Simulation summary

When Al5GaN6 [P31m, trigonal] is calculated with DFT (PBEsol), the speed of sound (shear waves, polycrystal) is 5.586 km s⁻¹ and the elastic Debye temperature θD is 840.7 K. When the (100) surface plane of ε-Ti2N [P42/mnm, tetragonal] (9.9 Å film) is calculated with WC (remark: doubtful: it includes the strain energy of another functional's geometry), the surface energy σ is 3.28 J/m^2. When rhombohedral BiFeO3 [R3c] is calculated with DFT (PBEsol) (remark: doubtful), the theoretical largest energy gap near the Fermi level is 0.826 eV and the theoretical E_LUMO − E_HOMO is 0.826 eV. When the (010) surface of InGaN2 [Pmc21] (11.7 Å film) is calculated with DFT (PBE), the electron affinity (EA) is 4.29 eV.